Calculated properties

The reaction O-In(NMe2)2* + NH3 → O-In(NH2)(NMe2)* + HNMe2 (co-reactant's ligand exchange; following O-H* + In(NMe2)3 → O-In(NMe2)2* + HNMe2; the grafted In is bonded to one O and one OH of the surface) on (101) surface of α-cristobalite SiO2 with 4.9 Q³ silanols per nm² (calculated in a cell of 1.63 square nanometers) was studied in r²SCAN+rVV10 (remark: this method missed its lab check on barriers; a barrierless path may exist; a higher saddle may lie on the way; a lower path may exist; the saddle covers only a later part of the step; the starting surface has a lower form), where its E(TS) − E(adsorbed reactants) equals 0.39 eV and its E_TS relative to the separated reactants equals -0.50 eV.